We ran LDA on a substitutional Y impurity at the Tb site in Tl3Tb in Pm-3m (25% Y-doped) (remark: not the ground state) and found that its density of states within about 0.4 eV of the Fermi energy is 1.942 states/eV per atom, its spin polarization P close to the Fermi level is -75.74 %, its M_tot per cell is 17.38 Bohr magnetons and its highest spin moment of any atom is 5.760 Bohr magnetons. When the (11-20) facet of AlCuZr in P-6m2 (d_slab = 4.2 Å) is calculated with HSE06, the density of states within about 0.4 eV of the Fermi energy is 0.781 states/eV per atom. When Al2CuPt2FeTi2 in P-4m2 is calculated with r2SCAN+rVV10, the density of states within about 0.4 eV of the Fermi energy is 0.470 states/eV per atom, the spin polarization P close to the Fermi level is 10.59 % and the highest spin moment of any atom is 2.102 Bohr magnetons. We ran PBEsol on a substitutional Pt impurity at the Mo site in A15 Mo3Ge (1/24 substitution) and found that its density of states within about 0.4 eV of the Fermi energy is 0.561 states/eV per atom. When AlTa2ZrC2 in P63/mmc is calculated with HSE12s, the density of states within about 0.4 eV of the Fermi energy is 0.243 states/eV per atom. When CoRh3La8 in R-3m is calculated with PBEsol, the density of states within about 0.4 eV of the Fermi energy is 0.977 states/eV per atom. When Sn4Au3AgLa2 in P-4m2 is calculated with PBEsol, the density of states within about 0.4 eV of the Fermi energy is 0.388 states/eV per atom. When Cu2PtSc4Mg in R-3m is calculated with r2SCAN, the density of states within about 0.4 eV of the Fermi energy is 0.719 states/eV per atom. When Hf substituting for Y in YScIr in P31m (1 in 9) is calculated with r2SCAN+SOC, the density of states within about 0.4 eV of the Fermi energy is 0.875 states/eV per atom. We ran PBEsol on 1T-ZrTe2 in P-3m1 (remark: doubtful) and found that its density of states within about 0.4 eV of the Fermi energy is 0.310 states/eV per atom. We ran HSE06 on a substitutional Ta impurity at the Zr site in B1 zirconium nitride (1/27 substitution) and found that its density of states within about 0.4 eV of the Fermi energy is 0.277 states/eV per atom. When a substitutional Al impurity at the Si site (site 1 of 2) in PdPtSi2 in P21/m ((100) biaxial strain ε∥ = -2% (ordered-cell indexing), 25% Al) is calculated with PBEsol, the density of states within about 0.4 eV of the Fermi energy is 0.218 states/eV per atom.